[r2SCAN+rVV10] zinc-blende ZnTe(111)B with a trigonal CaCd2As2(0001) overlayer: interface dipole = -0.171 eV
[r2SCAN+rVV10 with HSE06 band edges] Co(10-10)/ML ZrSe2 junction (remark: this method failed a lab check: a barrier's change between two contacts, against spectra): Schottky barrier Φ_n = 0.307 eV, Schottky barrier Φ_p = 0.736 eV
[r2SCAN+rVV10] In(101) deposited on Mg-ended KMgF3(001) (remark: this method failed a lab check: a work of adhesion's change between two substrates): interfacial work of separation = 0.350 J/m2, work of adhesion (capped at twice the metal surface energy) = 0.346 J/m2, equilibrium wetting angle θ_eq = 109 degrees
[r2SCAN+rVV10] cubic CdTe(110) with a monoclinic HfSe3(001) overlayer: interfacial work of separation = 0.214 J/m2, minimum distance across the interface d_min = 3.79 Å, interface dipole = -0.122 eV